Simulation summary

scalar-relativistic ωB97M-V gives an isolated neutral Ti–Ir atom pair (ΔE = E<sub>pair</sub> − ΣE_atom, lowest electronic state identified) (remark: not checked against measurements) a V(r = 0.3 Å) of 9491.6 eV, a V(r = 0.35 Å) of 6347.0 eV, a V(r = 0.4 Å) of 4341.0 eV, a V(r = 0.45 Å) of 3042.5 eV, a V(r = 0.5 Å) of 2190.4 eV and a V(r = 0.6 Å) of 1206.3 eV.
scalar-relativistic ωB97M-V gives an isolated pair of neutral Fe and Xe atoms (lowest electronic state found, relative to the separate atoms) (remark: not checked against measurements) a V(r = 2.2 Å) of 1.880 eV, a V(r = 2.4 Å) of 1.111 eV, a V(r = 2.6 Å) of 0.744 eV, a V(r = 2.8 Å) of 0.491 eV, a V(r = 3 Å) of 0.308 eV and a V(r = 3.25 Å) of 0.151 eV.
scalar-relativistic PBE0 gives an isolated neutral Rb–Sb atom pair (ΔE = E<sub>pair</sub> − ΣE_atom, lowest electronic state identified) (remark: not checked against measurements) a V(r = 0.3 Å) of 11071.5 eV, a V(r = 0.35 Å) of 7581.9 eV, a V(r = 0.4 Å) of 5277.5 eV, a V(r = 0.45 Å) of 3737.0 eV, a V(r = 0.5 Å) of 2737.9 eV and a V(r = 0.6 Å) of 1582.5 eV.
scalar-relativistic PBE0 gives an isolated pair of neutral Rb and W atoms (lowest electronic state found, relative to the separate atoms) (remark: not checked against measurements) a V(r = 0.8 Å) of 573.4 eV, a V(r = 0.9 Å) of 357.3 eV and a V(r = 1 Å) of 226.9 eV.
scalar-relativistic Hartree-Fock gives an isolated neutral N–Ca atom pair (ΔE = E<sub>pair</sub> − ΣE_atom, lowest electronic state identified) (remark: not checked against measurements) a V(r = 0.9 Å) of 43.31 eV, a V(r = 1 Å) of 27.13 eV, a V(r = 1.1 Å) of 17.66 eV, a V(r = 1.2 Å) of 12.18 eV, a V(r = 1.3 Å) of 8.762 eV and a V(r = 1.4 Å) of 6.390 eV.
scalar-relativistic CCSD(T) predicts that an isolated neutral Nb–Ta atom pair (ΔE = E<sub>pair</sub> − ΣE_atom, lowest electronic state identified) (remark: not checked against measurements) has a V(r = 0.9 Å) of 353.4 eV and a V(r = 1 Å) of 211.2 eV.
scalar-relativistic r2SCAN gives an isolated neutral Sc–Br atom pair (ΔE = E<sub>pair</sub> − ΣE_atom, lowest electronic state identified) (remark: not checked against measurements) a V(r = 1.2 Å) of 54.18 eV, a V(r = 1.3 Å) of 36.52 eV, a V(r = 1.4 Å) of 23.40 eV, a V(r = 1.5 Å) of 14.35 eV, a V(r = 1.6 Å) of 8.070 eV and a V(r = 1.8 Å) of 0.748 eV.
scalar-relativistic r2SCAN predicts that an isolated neutral C–Fe atom pair (ΔE = E<sub>pair</sub> − ΣE_atom, lowest electronic state identified) (remark: not checked against measurements) has a V(r = 0.1 Å) of 11116.3 eV, a V(r = 0.125 Å) of 7751.5 eV, a V(r = 0.15 Å) of 5651.8 eV, a V(r = 0.2 Å) of 3239.6 eV, a V(r = 0.25 Å) of 1993.1 eV and a V(r = 0.3 Å) of 1303.1 eV.
scalar-relativistic Hartree-Fock gives an isolated neutral Co–Hg atom pair (ΔE = E<sub>pair</sub> − ΣE_atom, lowest electronic state identified) (remark: not checked against measurements) a V(r = 0.8 Å) of 457.7 eV, a V(r = 0.9 Å) of 281.9 eV, a V(r = 1 Å) of 180.2 eV, a V(r = 1.1 Å) of 118.1 eV, a V(r = 1.2 Å) of 79.87 eV and a V(r = 1.3 Å) of 54.09 eV.
scalar-relativistic Hartree-Fock gives an isolated neutral Ar–Au atom pair (ΔE = E<sub>pair</sub> − ΣE_atom, lowest electronic state identified) (remark: not checked against measurements) a V(r = 0.3 Å) of 8235.3 eV, a V(r = 0.35 Å) of 5544.9 eV, a V(r = 0.4 Å) of 3844.0 eV, a V(r = 0.45 Å) of 2723.0 eV, a V(r = 0.5 Å) of 1976.1 eV and a V(r = 0.6 Å) of 1114.1 eV.
scalar-relativistic MP2 predicts that an isolated pair of neutral Os and Pb atoms (lowest electronic state found, relative to the separate atoms) (remark: not checked against measurements; lacks spin-orbit coupling, which matters here; less sure, as one determinant describes the pair poorly) has a V(r = 2.4 Å) of -2.811 eV.
scalar-relativistic LDA predicts that an isolated neutral B–F atom pair (ΔE = E<sub>pair</sub> − ΣE_atom, lowest electronic state identified) (remark: not checked against measurements) has a V(r = 0.25 Å) of 699.6 eV, a V(r = 0.3 Å) of 477.3 eV, a V(r = 0.35 Å) of 345.4 eV, a V(r = 0.4 Å) of 257.2 eV, a V(r = 0.45 Å) of 189.2 eV and a V(r = 0.5 Å) of 136.4 eV.
scalar-relativistic r2SCAN gives an isolated neutral Ar–Kr atom pair (ΔE = E<sub>pair</sub> − ΣE_atom, lowest electronic state identified) (remark: this method missed its lab check on noble gases' repulsion below 80 eV) a V(r = 1.8 Å) of 11.40 eV, a V(r = 2 Å) of 6.207 eV, a V(r = 2.2 Å) of 3.289 eV, a V(r = 2.4 Å) of 1.695 eV, a V(r = 2.6 Å) of 0.846 eV and a V(r = 2.8 Å) of 0.406 eV.
scalar-relativistic Hartree-Fock predicts that an isolated neutral Al–Pt atom pair (ΔE = E<sub>pair</sub> − ΣE_atom, lowest electronic state identified) (remark: not checked against measurements) has a V(r = 0.25 Å) of 9514.1 eV, a V(r = 0.3 Å) of 6086.0 eV, a V(r = 0.35 Å) of 4094.0 eV, a V(r = 0.4 Å) of 2857.8 eV, a V(r = 0.45 Å) of 2037.2 eV and a V(r = 0.5 Å) of 1475.0 eV.
scalar-relativistic ωB97M-V predicts that an isolated neutral Sc–Lu atom pair (ΔE = E<sub>pair</sub> − ΣE_atom, lowest electronic state identified) (remark: not checked against measurements) has a V(r = 1.3 Å) of 37.27 eV, a V(r = 1.4 Å) of 24.78 eV, a V(r = 1.5 Å) of 16.56 eV, a V(r = 1.6 Å) of 10.99 eV, a V(r = 1.8 Å) of 4.517 eV and a V(r = 2 Å) of 1.905 eV.
scalar-relativistic MP2 predicts that an isolated pair of neutral B and Mg atoms (lowest electronic state found, relative to the separate atoms) (remark: not checked against measurements) has a V(r = 2.2 Å) of -0.214 eV.
scalar-relativistic CCSD(T) predicts that an isolated neutral Mg–Cr atom pair (ΔE = E<sub>pair</sub> − ΣE_atom, lowest electronic state identified) (remark: not checked against measurements) has a V(r = 1.6 Å) of 6.799 eV, a V(r = 1.8 Å) of 3.461 eV, a V(r = 2 Å) of 1.600 eV, a V(r = 2.2 Å) of 0.569 eV, a V(r = 2.4 Å) of 0.037 eV and a V(r = 2.6 Å) of -0.205 eV.
scalar-relativistic ωB97M-V gives an isolated pair of neutral Na and Al atoms (lowest electronic state found, relative to the separate atoms) (remark: not checked against measurements) a V(r = 0.35 Å) of 963.1 eV, a V(r = 0.4 Å) of 690.3 eV, a V(r = 0.45 Å) of 514.3 eV, a V(r = 0.5 Å) of 397.9 eV, a V(r = 0.6 Å) of 261.4 eV and a V(r = 0.7 Å) of 157.9 eV.
scalar-relativistic PBE0 predicts that an isolated neutral Mg–Rh atom pair (ΔE = E<sub>pair</sub> − ΣE_atom, lowest electronic state identified) (remark: not checked against measurements) has a V(r = 1.8 Å) of 1.241 eV, a V(r = 2 Å) of -0.521 eV and a V(r = 2.2 Å) of -1.141 eV.
scalar-relativistic MP2 gives an isolated neutral Mg–Xe atom pair (ΔE = E<sub>pair</sub> − ΣE_atom, lowest electronic state identified) (remark: not checked against measurements) a V(r = 1.1 Å) of 84.29 eV, a V(r = 1.2 Å) of 60.42 eV, a V(r = 1.3 Å) of 44.09 eV, a V(r = 1.4 Å) of 32.33 eV, a V(r = 1.5 Å) of 23.68 eV and a V(r = 1.6 Å) of 17.31 eV.
scalar-relativistic ωB97M-V predicts that an isolated neutral N–Ar atom pair (ΔE = E<sub>pair</sub> − ΣE_atom, lowest electronic state identified) (remark: not checked against measurements) has a V(r = 0.8 Å) of 75.14 eV, a V(r = 0.9 Å) of 43.74 eV, a V(r = 1 Å) of 25.96 eV, a V(r = 1.1 Å) of 15.93 eV, a V(r = 1.2 Å) of 10.27 eV and a V(r = 1.3 Å) of 7.050 eV.
scalar-relativistic MP2 gives an isolated neutral Zn–Pd atom pair (ΔE = E<sub>pair</sub> − ΣE_atom, lowest electronic state identified) (remark: not checked against measurements) a V(r = 2 Å) of -0.661 eV and a V(r = 2.2 Å) of -1.260 eV.
scalar-relativistic PBE0 gives an isolated pair of neutral Mg and Fe atoms (lowest electronic state found, relative to the separate atoms) (remark: not checked against measurements) a V(r = 0.15 Å) of 10627.8 eV, a V(r = 0.2 Å) of 6055.5 eV, a V(r = 0.25 Å) of 3829.6 eV, a V(r = 0.3 Å) of 2583.0 eV, a V(r = 0.35 Å) of 1740.0 eV and a V(r = 0.4 Å) of 1201.6 eV.
scalar-relativistic LDA gives an isolated pair of neutral H and N atoms (lowest electronic state found, relative to the separate atoms) (remark: not checked against measurements) a V(r = 0.25 Å) of 139.8 eV, a V(r = 0.3 Å) of 94.40 eV, a V(r = 0.35 Å) of 64.34 eV, a V(r = 0.4 Å) of 43.83 eV, a V(r = 0.45 Å) of 29.57 eV and a V(r = 0.5 Å) of 19.52 eV.